First-principles data

crystal, system, method, remark, "FM slab spin moment difference, coated minus uncoated [μB per molecule]"
pristine Ni(111), "ordered monolayer of the amine C4H11N (R-NH2 → RNH2*, R = butyl), 4.81 molecules per nm², 1 per cell", BEEF-vdW on rev-vdW-DF2 geometries, not checked against measurements; uncertain by about 0.2 μB, -0.2